Relaxed structures from a DFT study of these cases:
- HfCl4 adsorbed on a full inhibitor layer of acetone (bound by acetone → C3H5O* + ½ H2; 4.4 per nm²) on bare Ru(0001)
- the reaction HfCl4 → HfCl3* + Cl* at a full inhibitor layer of acetone (bound by acetone → C3H5O* + ½ H2; 4.4 per nm²) on bare Ru(0001)
- the reaction [C3H5O]* + HfCl4 → Cl* + [C3H5O]HfCl3* at a full inhibitor layer of acetone (bound by acetone → C3H5O* + ½ H2; 4.4 per nm²) on bare Ru(0001)
- HfCl4 adsorbed on a full inhibitor layer of acetone (bound by acetone → C3H5O* + ½ H2; 4.4 per nm²), less one molecule per cell, on bare Ru(0001)
- the reaction HfCl4 → HfCl3* + Cl* at a full inhibitor layer of acetone (bound by acetone → C3H5O* + ½ H2; 4.4 per nm²), less one molecule per cell, on bare Ru(0001)

They can include metastable forms and reference structures, such as a clean host or a free molecule. Learned potentials proposed many of the starting structures, and made any amorphous part.

A slab (C21Cl4H35HfO7Ru100), relaxed in r2SCAN+rVV10 with the first 50 atoms held:
168
Lattice="13.485 0 0 -6.7425 11.6784 0 0 0 27.5" pbc="T T F"
Ru 0 1.557 6
Ru 2.697 1.557 6
Ru 5.394 1.557 6
Ru 8.091 1.557 6
Ru 10.788 1.557 6
Ru -1.349 3.893 6
Ru 1.348 3.893 6
Ru 4.045 3.893 6
Ru 6.742 3.893 6
Ru 9.439 3.893 6
Ru -2.697 6.229 6
Ru 0 6.229 6
Ru 2.697 6.229 6
Ru 5.394 6.229 6
Ru 8.091 6.229 6
Ru -4.046 8.564 6
Ru -1.349 8.564 6
Ru 1.348 8.564 6
Ru 4.045 8.564 6
Ru 6.742 8.564 6
Ru -5.394 10.9 6
Ru -2.697 10.9 6
Ru 0 10.9 6
Ru 2.697 10.9 6
Ru 5.394 10.9 6
Ru 1.348 0.779 8.126
Ru 4.045 0.779 8.126
Ru 6.742 0.779 8.126
Ru 9.439 0.779 8.126
Ru 12.136 0.779 8.126
Ru 0 3.114 8.126
Ru 2.697 3.114 8.126
Ru 5.394 3.114 8.126
Ru 8.091 3.114 8.126
Ru 10.788 3.114 8.126
Ru -1.349 5.45 8.126
Ru 1.348 5.45 8.126
Ru 4.045 5.45 8.126
Ru 6.742 5.45 8.126
Ru 9.439 5.45 8.126
Ru -2.697 7.786 8.126
Ru 0 7.786 8.126
Ru 2.697 7.786 8.126
Ru 5.394 7.786 8.126
Ru 8.091 7.786 8.126
Ru -4.046 10.121 8.126
Ru -1.349 10.121 8.126
Ru 1.348 10.121 8.126
Ru 4.045 10.121 8.126
Ru 6.742 10.121 8.126
Ru 2.707 1.547 10.24
Ru 0.002 1.551 10.249
Ru 5.399 1.562 10.225
Ru 8.091 1.561 10.238
Ru 2.695 6.227 10.24
Ru 1.344 8.566 10.232
Ru 4.042 8.566 10.246
Ru -0.006 10.888 10.245
Ru 2.696 10.876 10.236
Ru 10.799 1.567 10.263
Ru -1.368 3.893 10.263
Ru 1.346 3.9 10.254
Ru 4.039 3.891 10.258
Ru 6.735 3.898 10.252
Ru 9.434 3.901 10.273
Ru -2.706 6.227 10.25
Ru -0.008 6.22 10.26
Ru 5.398 6.218 10.253
Ru 8.085 6.23 10.259
Ru -4.06 8.569 10.252
Ru -1.343 8.57 10.255
Ru 6.747 8.567 10.267
Ru -5.396 10.9 10.256
Ru -2.701 10.884 10.253
Ru 5.401 10.901 10.251
Ru 9.44 0.766 12.231
Ru 12.117 0.731 12.335
Ru 1.391 0.824 12.307
Ru 6.759 0.772 12.261
Ru -0.046 3.125 12.295
Ru 2.655 3.077 12.282
Ru 5.379 3.112 12.318
Ru 8.068 3.083 12.314
Ru 10.737 3.109 12.349
Ru -1.331 5.449 12.318
Ru 6.705 5.423 12.277
Ru 1.353 5.465 12.313
Ru 9.414 5.474 12.315
Ru -2.687 7.804 12.285
Ru 0.008 7.784 12.267
Ru 2.706 7.788 12.286
Ru 5.401 7.774 12.266
Ru -4.049 10.134 12.276
Ru -1.348 10.098 12.331
Ru 4.058 10.137 12.311
Ru 6.774 10.139 12.319
Ru 4.078 0.764 12.357
Ru 4.039 5.499 12.358
Ru 8.056 7.788 12.382
Ru 1.312 10.146 12.377
O 2.225 1.939 14.082
C 3.632 6.74 14.134
C 4.636 1.775 14.24
H 2.918 7.646 14.153
H -2.279 7.731 14.173
H 4.209 10.31 14.187
C 1.006 11.26 14.224
C 4.608 11.398 14.173
H 7.063 0.462 14.254
H 4.679 2.892 14.278
C 3.326 1.196 14.37
O -0.101 3.211 14.371
C -1.156 5.352 14.443
O 1.676 5.444 14.38
O 9.266 5.764 14.388
O -0.961 9.916 14.361
O 6.769 10.464 14.393
O 10.521 2.914 14.477
C 8.148 3.048 14.467
H 8.093 4.148 14.509
C 9.096 7.058 14.499
C 7.795 7.619 14.645
C 0.336 10.03 14.555
H 10.654 0.359 14.711
C 2.926 5.607 14.664
H 6.942 6.941 14.689
H 4.533 7.029 14.672
C 5.935 11.388 14.72
H 5.405 1.304 14.842
H -2.207 5.252 14.752
C -3.182 7.878 14.837
H 1.923 11.479 14.766
H -0.782 6.265 14.92
H 7.651 8.678 14.852
H -3.388 8.939 14.938
H 7.311 2.643 15.038
C -0.446 4.207 15.025
C 9.423 2.727 15.061
H -4.502 11.148 15.052
H 0.748 8.027 15.235
C 3.11 0.068 15.336
H -2.747 11.111 15.388
C 0.933 9.061 15.537
H 0.55 1.088 15.611
H 3.117 3.763 15.723
H 2.007 9.21 15.654
C 13.072 0.626 15.827
C 3.492 4.785 15.779
H 4.583 4.793 15.777
H -2.757 7.505 15.778
H 12.336 1.411 15.972
H 2.914 0.476 16.337
C 9.465 2.218 16.474
C -0.201 4.177 16.504
H 0.442 9.219 16.505
H 8.697 1.457 16.632
Cl 5.168 8.657 16.562
H 13.167 0.027 16.741
H 10.444 1.825 16.74
H 3.153 5.218 16.728
H 0.494 3.381 16.767
H 0.181 5.141 16.839
H -1.155 4.01 17.015
H 9.219 3.048 17.143
Cl 7.454 5.385 17.074
Hf 7.16 7.692 17.31
Cl -4.523 9.144 17.553
Cl 6.575 7.621 19.555

A slab (C21Cl4H35HfO7Ru100), relaxed in r2SCAN+rVV10 with the first 50 atoms held:
168
Lattice="13.485 0 0 -6.7425 11.6784 0 0 0 27.5" pbc="T T F"
Ru 0 1.557 6
Ru 2.697 1.557 6
Ru 5.394 1.557 6
Ru 8.091 1.557 6
Ru 10.788 1.557 6
Ru -1.349 3.893 6
Ru 1.348 3.893 6
Ru 4.045 3.893 6
Ru 6.742 3.893 6
Ru 9.439 3.893 6
Ru -2.697 6.229 6
Ru 0 6.229 6
Ru 2.697 6.229 6
Ru 5.394 6.229 6
Ru 8.091 6.229 6
Ru -4.046 8.564 6
Ru -1.349 8.564 6
Ru 1.348 8.564 6
Ru 4.045 8.564 6
Ru 6.742 8.564 6
Ru -5.394 10.9 6
Ru -2.697 10.9 6
Ru 0 10.9 6
Ru 2.697 10.9 6
Ru 5.394 10.9 6
Ru 1.348 0.779 8.126
Ru 4.045 0.779 8.126
Ru 6.742 0.779 8.126
Ru 9.439 0.779 8.126
Ru 12.136 0.779 8.126
Ru 0 3.114 8.126
Ru 2.697 3.114 8.126
Ru 5.394 3.114 8.126
Ru 8.091 3.114 8.126
Ru 10.788 3.114 8.126
Ru -1.349 5.45 8.126
Ru 1.348 5.45 8.126
Ru 4.045 5.45 8.126
Ru 6.742 5.45 8.126
Ru 9.439 5.45 8.126
Ru -2.697 7.786 8.126
Ru 0 7.786 8.126
Ru 2.697 7.786 8.126
Ru 5.394 7.786 8.126
Ru 8.091 7.786 8.126
Ru -4.046 10.121 8.126
Ru -1.349 10.121 8.126
Ru 1.348 10.121 8.126
Ru 4.045 10.121 8.126
Ru 6.742 10.121 8.126
Ru 2.705 1.546 10.239
Ru 5.395 1.569 10.216
Ru 8.08 1.568 10.234
Ru -2.707 6.226 10.223
Ru 2.701 6.227 10.246
Ru 8.081 6.218 10.243
Ru -4.049 8.575 10.232
Ru 1.337 8.568 10.243
Ru 4.041 8.57 10.25
Ru 6.738 8.58 10.249
Ru 0.003 1.547 10.251
Ru 10.799 1.556 10.253
Ru -1.361 3.888 10.25
Ru 1.35 3.899 10.252
Ru 4.045 3.897 10.257
Ru 6.731 3.904 10.274
Ru 9.434 3.886 10.262
Ru 0.001 6.22 10.252
Ru 5.395 6.218 10.251
Ru -1.356 8.559 10.27
Ru -5.398 10.897 10.268
Ru -2.704 10.883 10.26
Ru -0.007 10.897 10.261
Ru 2.69 10.885 10.257
Ru 5.399 10.907 10.252
Ru 9.392 0.807 12.246
Ru 12.117 0.727 12.343
Ru 1.391 0.817 12.308
Ru 6.711 0.793 12.251
Ru -0.035 3.121 12.291
Ru 2.67 3.073 12.285
Ru 5.378 3.113 12.316
Ru 10.774 3.111 12.324
Ru -1.315 5.448 12.293
Ru 6.748 5.449 12.323
Ru 1.367 5.453 12.308
Ru 9.469 5.489 12.279
Ru -2.72 7.728 12.302
Ru -0.007 7.766 12.269
Ru 2.701 7.798 12.294
Ru 5.393 7.789 12.257
Ru 8.041 7.776 12.34
Ru -4.047 10.106 12.283
Ru -1.353 10.09 12.344
Ru 1.324 10.117 12.341
Ru 4.057 10.144 12.309
Ru 6.777 10.129 12.334
Ru 4.074 0.752 12.351
Ru 8.08 3.091 12.356
Ru 4.023 5.5 12.381
O 2.321 2.001 14.105
O -3.713 6.563 14.108
C 3.65 6.781 14.139
H 9.029 1.06 14.191
C 4.74 1.718 14.198
C 8.471 2.03 14.242
C 7.379 6.886 14.211
H 2.912 7.665 14.18
H 4.196 10.326 14.18
C 4.634 11.395 14.198
H 4.846 2.835 14.273
H 7.243 5.772 14.299
C 3.394 1.207 14.363
O 10.561 3.107 14.439
O -0.079 3.224 14.372
C -1.105 5.385 14.404
O 1.706 5.454 14.362
C 8.726 7.359 14.407
O 6.751 10.368 14.429
O -1.193 9.685 14.457
C 1.054 10.405 14.513
H 0.7 11.438 14.5
C 2.983 5.591 14.596
H 4.551 7.067 14.682
C 5.952 11.328 14.744
H 10.707 0.363 14.755
H 5.498 1.196 14.779
H 7.544 1.878 14.79
C 9.323 3.058 14.755
H -2.137 5.366 14.77
H -0.669 6.295 14.821
H 6.619 7.445 14.755
C -0.018 9.551 14.917
C -0.429 4.228 15.007
H 1.972 10.289 15.088
H -4.504 11.236 15.095
H -3.5 8.907 15.165
C 3.133 0.121 15.365
C -4.437 8.409 15.422
H -2.763 11.118 15.432
H 0.525 1.144 15.518
H 0.897 7.725 15.523
H -5.235 9.145 15.504
H 3.201 3.721 15.603
C 3.562 4.746 15.69
H 4.652 4.768 15.681
H 9.215 4.988 15.679
C 13.121 0.591 15.823
C 8.832 3.978 15.831
H 7.744 3.991 15.881
C 0.217 8.478 15.939
H 12.334 1.306 16.058
H -0.722 7.997 16.209
H 2.961 0.575 16.351
H -4.294 7.917 16.395
C -0.222 4.205 16.493
H 13.371 0.003 16.712
H 3.217 5.145 16.653
H 0.468 3.412 16.776
H 9.218 3.61 16.789
H 0.149 5.173 16.834
H 0.701 8.896 16.824
Cl 4.359 9.087 16.843
H -1.19 4.035 16.975
Cl 6.686 6.228 17.664
Hf 5.89 8.273 18.36
Cl 7.628 9.755 18.652
Cl 4.819 7.986 20.375

A slab (C21H35O7Ru100), relaxed in r2SCAN+rVV10 with the first 50 atoms held:
163
Lattice="13.485 0 0 -6.7425 11.6784 0 0 0 25" pbc="T T F"
Ru 0 1.557 6
Ru 2.697 1.557 6
Ru 5.394 1.557 6
Ru 8.091 1.557 6
Ru 10.788 1.557 6
Ru -1.349 3.893 6
Ru 1.348 3.893 6
Ru 4.045 3.893 6
Ru 6.742 3.893 6
Ru 9.439 3.893 6
Ru -2.697 6.229 6
Ru 0 6.229 6
Ru 2.697 6.229 6
Ru 5.394 6.229 6
Ru 8.091 6.229 6
Ru -4.046 8.564 6
Ru -1.349 8.564 6
Ru 1.348 8.564 6
Ru 4.045 8.564 6
Ru 6.742 8.564 6
Ru -5.394 10.9 6
Ru -2.697 10.9 6
Ru 0 10.9 6
Ru 2.697 10.9 6
Ru 5.394 10.9 6
Ru 1.348 0.779 8.126
Ru 4.045 0.779 8.126
Ru 6.742 0.779 8.126
Ru 9.439 0.779 8.126
Ru 12.136 0.779 8.126
Ru 0 3.114 8.126
Ru 2.697 3.114 8.126
Ru 5.394 3.114 8.126
Ru 8.091 3.114 8.126
Ru 10.788 3.114 8.126
Ru -1.349 5.45 8.126
Ru 1.348 5.45 8.126
Ru 4.045 5.45 8.126
Ru 6.742 5.45 8.126
Ru 9.439 5.45 8.126
Ru -2.697 7.786 8.126
Ru 0 7.786 8.126
Ru 2.697 7.786 8.126
Ru 5.394 7.786 8.126
Ru 8.091 7.786 8.126
Ru -4.046 10.121 8.126
Ru -1.349 10.121 8.126
Ru 1.348 10.121 8.126
Ru 4.045 10.121 8.126
Ru 6.742 10.121 8.126
Ru 0 1.547 10.25
Ru 2.704 1.549 10.237
Ru 5.394 1.565 10.215
Ru 8.081 1.564 10.238
Ru -2.701 6.228 10.229
Ru 2.699 6.218 10.243
Ru 8.084 6.217 10.243
Ru -4.045 8.573 10.232
Ru 4.043 8.571 10.247
Ru 6.739 8.58 10.243
Ru -2.712 10.891 10.249
Ru 5.396 10.905 10.25
Ru 10.794 1.554 10.255
Ru -1.362 3.89 10.255
Ru 1.347 3.898 10.252
Ru 4.045 3.891 10.252
Ru 6.737 3.899 10.278
Ru 9.432 3.886 10.267
Ru -0.002 6.228 10.26
Ru 5.398 6.212 10.252
Ru -1.351 8.557 10.275
Ru 1.339 8.559 10.251
Ru -5.399 10.897 10.266
Ru -0.01 10.905 10.251
Ru 2.693 10.889 10.254
Ru 5.406 7.787 12.249
Ru 12.112 0.724 12.341
Ru 1.385 0.819 12.303
Ru 6.722 0.791 12.26
Ru 9.382 0.793 12.259
Ru -0.037 3.115 12.288
Ru 2.665 3.083 12.284
Ru 5.378 3.101 12.312
Ru 10.762 3.106 12.327
Ru -1.322 5.439 12.308
Ru 6.752 5.448 12.32
Ru 1.365 5.457 12.313
Ru 9.476 5.49 12.285
Ru -2.728 7.73 12.309
Ru 0.009 7.818 12.349
Ru 2.726 7.772 12.27
Ru 8.043 7.779 12.335
Ru -4.049 10.113 12.277
Ru -1.382 10.126 12.314
Ru 1.33 10.086 12.314
Ru 4.054 10.14 12.312
Ru 6.768 10.13 12.328
Ru 4.062 0.757 12.356
Ru 8.079 3.088 12.37
Ru 4.04 5.491 12.356
O 2.302 2.031 14.095
O -3.709 6.615 14.115
H 8.965 0.939 14.187
C 4.715 1.712 14.204
C 8.413 1.92 14.215
C 3.694 6.651 14.198
C 7.368 6.877 14.203
H 3.087 7.605 14.184
C 0.664 8.863 14.247
H 1.192 9.893 14.187
H 4.169 10.333 14.186
C 4.632 11.395 14.206
H 4.844 2.827 14.269
H 7.26 5.76 14.285
C 3.361 1.23 14.377
O 10.492 3.046 14.425
O -0.109 3.162 14.374
C -1.143 5.319 14.415
O 1.666 5.449 14.4
C 8.703 7.388 14.401
O -1.407 9.976 14.429
O 6.742 10.358 14.42
C 9.233 2.991 14.697
C 2.918 5.549 14.688
H 4.616 6.855 14.74
H 10.713 0.376 14.758
H 5.466 1.17 14.776
H 7.478 1.761 14.75
H -2.145 5.427 14.841
H -0.57 6.175 14.78
H 6.598 7.417 14.752
H 1.311 8.198 14.812
C 5.941 11.299 14.766
C -0.609 9.081 14.86
C -0.531 4.131 15.018
H -3.629 9.033 15.13
H -4.565 11.289 15.131
C 3.063 0.184 15.408
C -4.511 8.455 15.413
H 8.126 9.126 15.52
H -2.838 11.186 15.533
H 0.466 1.141 15.558
H 3.055 3.64 15.633
H 9.104 4.931 15.596
H 7.631 3.934 15.791
C 8.72 3.924 15.755
C 3.445 4.649 15.764
H 4.535 4.641 15.788
H -1.871 7.666 15.843
C 13.109 0.525 15.878
C -1.034 8.325 16.082
H 12.298 1.182 16.187
H 2.855 0.686 16.363
H -4.304 7.973 16.379
C -0.432 4.056 16.515
H -0.222 7.734 16.504
H 9.095 3.568 16.722
H 3.081 5.029 16.727
H 6.694 11.586 16.72
H 0.281 3.293 16.821
H -1.389 9.046 16.824
H -1.422 3.806 16.909
H -0.152 5.027 16.924

A slab (C21H35O7Ru100), relaxed in r2SCAN+rVV10 with the first 50 atoms held:
163
Lattice="13.485 0 0 -6.7425 11.6784 0 0 0 25" pbc="T T F"
Ru 0 1.557 6
Ru 2.697 1.557 6
Ru 5.394 1.557 6
Ru 8.091 1.557 6
Ru 10.788 1.557 6
Ru -1.349 3.893 6
Ru 1.348 3.893 6
Ru 4.045 3.893 6
Ru 6.742 3.893 6
Ru 9.439 3.893 6
Ru -2.697 6.229 6
Ru 0 6.229 6
Ru 2.697 6.229 6
Ru 5.394 6.229 6
Ru 8.091 6.229 6
Ru -4.046 8.564 6
Ru -1.349 8.564 6
Ru 1.348 8.564 6
Ru 4.045 8.564 6
Ru 6.742 8.564 6
Ru -5.394 10.9 6
Ru -2.697 10.9 6
Ru 0 10.9 6
Ru 2.697 10.9 6
Ru 5.394 10.9 6
Ru 1.348 0.779 8.126
Ru 4.045 0.779 8.126
Ru 6.742 0.779 8.126
Ru 9.439 0.779 8.126
Ru 12.136 0.779 8.126
Ru 0 3.114 8.126
Ru 2.697 3.114 8.126
Ru 5.394 3.114 8.126
Ru 8.091 3.114 8.126
Ru 10.788 3.114 8.126
Ru -1.349 5.45 8.126
Ru 1.348 5.45 8.126
Ru 4.045 5.45 8.126
Ru 6.742 5.45 8.126
Ru 9.439 5.45 8.126
Ru -2.697 7.786 8.126
Ru 0 7.786 8.126
Ru 2.697 7.786 8.126
Ru 5.394 7.786 8.126
Ru 8.091 7.786 8.126
Ru -4.046 10.121 8.126
Ru -1.349 10.121 8.126
Ru 1.348 10.121 8.126
Ru 4.045 10.121 8.126
Ru 6.742 10.121 8.126
Ru 2.705 1.544 10.241
Ru 5.398 1.565 10.231
Ru 8.091 1.562 10.239
Ru -2.71 6.226 10.237
Ru 2.696 6.226 10.245
Ru 5.387 6.221 10.249
Ru 8.086 6.226 10.25
Ru -4.052 8.572 10.233
Ru 1.344 8.568 10.231
Ru 4.042 8.57 10.244
Ru -0.008 10.889 10.243
Ru 2.692 10.88 10.239
Ru 5.403 10.903 10.25
Ru 0.002 1.551 10.255
Ru 10.798 1.559 10.26
Ru -1.365 3.89 10.259
Ru 1.343 3.898 10.256
Ru 4.042 3.893 10.264
Ru 6.729 3.894 10.268
Ru 9.433 3.895 10.269
Ru -0.006 6.217 10.258
Ru -1.348 8.566 10.254
Ru 6.748 8.575 10.254
Ru -5.399 10.895 10.262
Ru -2.703 10.886 10.259
Ru 9.438 0.775 12.236
Ru 12.122 0.723 12.339
Ru 1.384 0.824 12.313
Ru 6.758 0.767 12.265
Ru -0.05 3.137 12.307
Ru 2.657 3.073 12.284
Ru 5.377 3.098 12.321
Ru 8.069 3.101 12.331
Ru 10.745 3.101 12.337
Ru -1.336 5.47 12.309
Ru 1.354 5.463 12.307
Ru 6.715 5.454 12.301
Ru 9.443 5.467 12.311
Ru -2.703 7.803 12.26
Ru -0.007 7.783 12.265
Ru 2.709 7.8 12.282
Ru 5.397 7.798 12.253
Ru -4.052 10.094 12.283
Ru -1.366 10.075 12.337
Ru 4.049 10.14 12.308
Ru 6.777 10.123 12.339
Ru 4.072 0.761 12.359
Ru 4.013 5.503 12.376
Ru 8.085 7.739 12.378
Ru 1.305 10.141 12.378
O 2.201 1.919 14.085
C 3.648 6.776 14.149
H 6.956 0.392 14.247
C 7.222 6.907 14.198
H 2.925 7.666 14.167
H 4.115 10.335 14.177
C 0.952 11.234 14.222
C 4.569 11.402 14.169
C 4.611 1.743 14.259
H 4.658 2.858 14.287
O 9.335 5.828 14.343
H 6.791 5.864 14.269
C 3.3 1.165 14.367
O -0.117 3.292 14.397
C -1.142 5.458 14.431
O 1.682 5.484 14.354
O -0.97 9.824 14.366
O 6.679 10.356 14.439
C 8.145 3.079 14.471
O 10.537 3.052 14.469
C 8.631 6.94 14.499
C 2.955 5.606 14.608
C 0.324 9.981 14.556
H 10.633 0.396 14.695
H -2.192 5.396 14.749
H 4.545 7.056 14.701
H 6.591 7.634 14.711
C 5.891 11.334 14.728
H 7.8 2.089 14.81
H 1.85 11.499 14.78
H 5.377 1.274 14.867
H -0.764 6.382 14.885
H 7.458 3.777 14.963
C -0.44 4.311 15.026
H -4.56 11.125 15.007
C 9.471 3.217 15.089
H -3.255 8.217 15.174
C 3.068 0.014 15.306
H 0.798 8 15.266
H -2.809 11.03 15.326
C -4.284 7.961 15.443
H 0.482 1.129 15.511
H -4.889 8.868 15.452
C 0.959 9.044 15.545
H 3.109 3.736 15.632
H 2.031 9.225 15.637
C 3.502 4.75 15.711
H 4.592 4.735 15.709
C 13.059 0.602 15.805
H 12.285 1.34 16.012
H 2.89 0.402 16.319
C -0.144 4.334 16.499
H -4.268 7.532 16.454
H 0.485 9.208 16.52
C 9.569 3.521 16.555
H 13.273 0.017 16.706
H 9.535 4.61 16.656
H 0.528 5.17 16.698
H 3.167 5.167 16.669
H 0.324 3.403 16.816
H 10.512 3.162 16.965
H 8.725 3.107 17.107
H -1.059 4.515 17.066

A slab (C21Cl4H35HfO7Ru100), relaxed in r2SCAN+rVV10 with the first 50 atoms held:
168
Lattice="13.485 0 0 -6.7425 11.6784 0 0 0 27.5" pbc="T T F"
Ru 0 1.557 6
Ru 2.697 1.557 6
Ru 5.394 1.557 6
Ru 8.091 1.557 6
Ru 10.788 1.557 6
Ru -1.349 3.893 6
Ru 1.348 3.893 6
Ru 4.045 3.893 6
Ru 6.742 3.893 6
Ru 9.439 3.893 6
Ru -2.697 6.229 6
Ru 0 6.229 6
Ru 2.697 6.229 6
Ru 5.394 6.229 6
Ru 8.091 6.229 6
Ru -4.046 8.564 6
Ru -1.349 8.564 6
Ru 1.348 8.564 6
Ru 4.045 8.564 6
Ru 6.742 8.564 6
Ru -5.394 10.9 6
Ru -2.697 10.9 6
Ru 0 10.9 6
Ru 2.697 10.9 6
Ru 5.394 10.9 6
Ru 1.348 0.779 8.126
Ru 4.045 0.779 8.126
Ru 6.742 0.779 8.126
Ru 9.439 0.779 8.126
Ru 12.136 0.779 8.126
Ru 0 3.114 8.126
Ru 2.697 3.114 8.126
Ru 5.394 3.114 8.126
Ru 8.091 3.114 8.126
Ru 10.788 3.114 8.126
Ru -1.349 5.45 8.126
Ru 1.348 5.45 8.126
Ru 4.045 5.45 8.126
Ru 6.742 5.45 8.126
Ru 9.439 5.45 8.126
Ru -2.697 7.786 8.126
Ru 0 7.786 8.126
Ru 2.697 7.786 8.126
Ru 5.394 7.786 8.126
Ru 8.091 7.786 8.126
Ru -4.046 10.121 8.126
Ru -1.349 10.121 8.126
Ru 1.348 10.121 8.126
Ru 4.045 10.121 8.126
Ru 6.742 10.121 8.126
Ru 0.014 1.562 10.245
Ru 2.709 1.552 10.248
Ru 5.396 1.557 10.224
Ru 8.084 1.559 10.236
Ru 10.796 1.56 10.239
Ru 4.046 3.897 10.247
Ru 9.444 3.883 10.248
Ru 2.697 6.231 10.247
Ru 5.39 6.226 10.23
Ru 8.089 6.235 10.239
Ru 1.349 8.561 10.248
Ru 4.027 8.571 10.227
Ru 0.002 10.906 10.243
Ru 2.714 10.887 10.241
Ru -1.355 3.894 10.268
Ru 1.347 3.903 10.258
Ru 6.75 3.896 10.256
Ru -2.706 6.241 10.274
Ru -0.014 6.221 10.257
Ru -4.055 8.555 10.261
Ru -1.356 8.558 10.258
Ru 6.751 8.565 10.254
Ru -5.385 10.894 10.268
Ru -2.71 10.896 10.264
Ru 5.391 10.891 10.258
Ru 9.434 0.74 12.261
Ru 1.376 0.757 12.275
Ru 6.749 0.811 12.271
Ru 12.187 0.773 12.29
Ru -0.008 3.127 12.3
Ru 2.696 3.082 12.29
Ru 5.409 3.104 12.298
Ru 10.766 3.081 12.319
Ru -1.367 5.431 12.338
Ru 9.425 5.427 12.294
Ru 1.379 5.469 12.321
Ru 4.027 5.453 12.319
Ru 6.701 5.464 12.266
Ru -2.717 7.81 12.344
Ru 0.011 7.775 12.3
Ru 2.71 7.824 12.264
Ru 5.373 7.797 12.271
Ru -4.067 10.127 12.294
Ru 1.311 10.126 12.321
Ru 6.761 10.134 12.287
Ru -1.302 10.152 12.286
Ru 4.056 0.777 12.393
Ru 8.099 3.153 12.35
Ru 8.055 7.795 12.439
Ru 4.006 10.157 12.365
C 6.635 7.208 14.011
H 9.685 0.53 14.118
C 4.943 1.753 14.144
H 5.221 2.858 14.22
C 8.539 4.285 14.197
H 9.247 5.18 14.197
H 5.632 7.748 14.162
H -0.908 10.186 14.226
C 3.516 11.216 14.226
O 2.702 2.573 14.275
C 0.223 10.23 14.256
O 12.342 0.632 14.391
O 10.415 2.843 14.4
O -0.117 3.158 14.371
O 1.516 5.361 14.41
H 6.548 6.185 14.411
O 0.363 7.874 14.367
C 3.541 1.569 14.479
C -1.337 5.22 14.471
C 3.845 5.65 14.469
H 3.786 6.757 14.459
H 6.656 9.873 14.475
C 7.695 7.972 14.645
H 5.664 1.159 14.708
C 9.198 3.122 14.709
H 7.656 4.571 14.76
H -0.704 6.044 14.822
Cl -2.547 8.418 14.778
C 0.698 8.999 14.839
H 2.859 10.608 14.839
H 0.49 11.127 14.816
H -2.313 5.375 14.95
C 4.716 11.617 14.943
C -0.751 3.99 15.04
C 2.587 5.222 15.04
H 4.702 5.359 15.078
C 7.407 9.37 15.112
H -5.174 9.976 15.142
H 2.06 0.358 15.42
C 3.119 0.593 15.54
O 8.455 7.283 15.518
H -3.038 11.352 15.513
H 8.695 1.255 15.671
C 8.55 2.327 15.806
H 2.526 8.508 15.832
H 7.486 2.545 15.883
C 1.559 8.965 16.065
H 6.989 9.331 16.126
H 2.065 3.689 16.395
C 2.482 4.696 16.438
C 4.885 11.258 16.384
H 3.247 1.06 16.525
C -0.894 3.716 16.501
H 1.71 9.946 16.51
H 4.63 10.211 16.559
H -1.943 3.48 16.698
H 5.9 11.462 16.722
H 9.023 2.613 16.751
H -0.269 2.874 16.796
Hf -3.532 7.346 16.785
H 1.053 8.319 16.787
H 3.442 4.68 16.948
H 10.928 0.181 16.975
H 1.78 5.322 16.995
H -0.668 4.608 17.088
Cl -1.267 7.3 17.635
Cl 9.409 5.212 17.652
Cl -4.355 9.024 18.179
